Calculated properties

| crystal | space group | system | theory | remark | result | observed |
|---|---|---|---|---|---|---|
| rhombohedral ZnGeBr₆ | R3, no. 146 | two-dimensional structure, 5 layers | HSE06@PBE | - | calculated smallest direct gap 2.337 eV | - |
| Al2AsP | Pmc21 | (010) surface, 20.4 Å film | GGA-PBEsol | - | calculated smallest direct gap 1.530 eV | - |
| trigonal SnGe (101̄0) | P3̄m1, no. 164 | 7.4 Å film, hydrogen-capped | r²SCAN | - | E_vac − E_VBM 4.30 eV | - |
| monoclinic CuHfZr | C2/m, no. 12 | - | GGA-PBEsol | - | average nearest-neighbor distance around Zr (CN = 4) 2.803 Å; average nearest-neighbor distance around Hf (CN = 4) 2.731 Å | - |
| monoclinic Nb₆C₅ (110) | C2/m, no. 12 | 13.6 Å film | GGA-PBE | - | surface formation energy 2.68 J m-2 | - |
| Ni2HgPb | P-6m2 | - | GGA-PBE | - | E_f 0.08 eV/atom | - |
| GeS | - | As substituting for S in a sheet, 1 in 16 | GGA-PBE | - | lattice constant a 3.720 Å; b-axis lattice constant 4.239 Å; thickness excluding van der Waals radii 2.831 Å; mean distance between the dopant and its 3 nearest neighbours 2.618 Å; ΔA_atom/A_atom -2.684 % | - |
| chalcopyrite MgSiN₂ | I4̄2d, no. 122 | neutral interstitial nitrogen, 32-atom cell | r²SCAN | - | cell spin magnetic moment 1 μB | - |
| tetragonal Al₃PAs₂ | I4̄m2, no. 119 | - | SevenNet-0 (machine-learned potential) | without LO-TO splitting | highest-frequency Γ mode without LO–TO splitting 393 cm⁻¹ | - |
| Pb5SSe4 | Immm | (010) surface, 9.3 Å film | SevenNet-l3i5 (machine-learned potential) | - | surface formation energy 0.21 J m-2 | - |
| trigonal LaYO₃ (112̄0) | P3m1, no. 156 | 3.8 Å film | optB88-vdW | - | E_vac − E_VBM 4.58 eV | - |
| t-ZrO₂ (101) | - | 5.9 Å film | LDA | - | E_vac − E_CBM 3.32 eV | ZrO2 (phase not stated): electron affinity 2.5 eV |
| orthorhombic tridymite (SiO2) | C2221 | (110) surface, 8.8 Å film | HSE06@PBE | - | E_vac − E_VBM 8.48 eV | SiO2 (amorphous): ionisation energy 9.4 eV |
| tetragonal RhCuAl₂ | P4/mmm, no. 123 | - | GGA-PBEsol | doubtful: it includes the strain energy of another functional's geometry | E_f -0.65 eV/atom | - |
| monoclinic Mg₄I₅Br₃ | Cm, no. 8 | two-dimensional structure, 2 layers | HSE06@PBE | - | E_vac − E_CBM 2.35 eV | - |
| Nb3CN2 | Amm2 | neutral C interstitial, 30-atom cell, from the pure elements | GGA-PBE | - | energy of formation 2.86 eV | - |
| NbMoSSe3 | P3m1 | In substituting for Mo (next to 6 Se), 1 in 6 | MACE-MPA-0 (machine-learned potential) | doubtful: it includes the strain energy of another functional's geometry | substitution energy 3.29 eV | - |
| orthorhombic TiW₅ (010) | Cmmm, no. 65 | 20.2 Å film | EAM (force field) | - | surface formation energy 2.68 J m-2 | - |
| rhombohedral RbKBrI | R3m, no. 160 | neutral bromine on the iodine site, 28-atom cell, from the pure elements | GGA-PBEsol | doubtful: it includes the strain energy of another functional's geometry | energy of formation -0.51 eV | - |
| trigonal WNb₂ | P3̄m1, no. 164 | neutral hydrogen interstitial defect, under +1% of biaxial strain in the (0001) plane ({111} on the underlying cubic axes), 27-atom cell | GGA-PBE | - | maximum displacement of a host atom from its unrelaxed position 0.073 Å | - |
| GaGeTe | - | neutral gallium vacancy in a sheet, 24-atom cell | GGA-PBE | doubtful | work function φ 4.46 eV | - |
| orthorhombic Li₂HOI (001) | Pnma, no. 62 | 13.2 Å film | HSE | - | calculated electronic band gap 4.77 eV | - |
| trigonal Al₄TeSe₂S | P3m1, no. 156 | neutral sulfur vacancy, 32-atom cell, from the pure elements | r²SCAN+D3(BJ) | doubtful: it includes the strain energy of another functional's geometry | energy of formation 4.50 eV | - |
| trigonal CdHgSeTe (112̄0) | P3m1, no. 156 | 11.4 Å film | PBEsol+D3(BJ) | - | calculated electronic band gap 0.98 eV | - |